Calculated properties

tetragonal Cl4CoCuTl (I-4, tetragonal)
functional: r2SCAN+U+rVV10
electron effective mass for density of states calculations: 14 mₑ
NC (300 K): 1.2e+21 cm^-3
E(next same-spin CB) − E(lowest CB): 0.00 eV
ΔE from CBM to opposite-spin CBM: 1.66 eV
hole effective mass mp*: 8.0 mₑ
hole DOS mass mdh: 3.9 mₑ